* Ba3ZnON2 in P4/mmm, N vacancy: r2SCAN with HSE06 band edges (remark: further charges may be stable) transition level above valence band (+1/0) 1.29 eV, transition level below conduction band (+1/0) 0.00 eV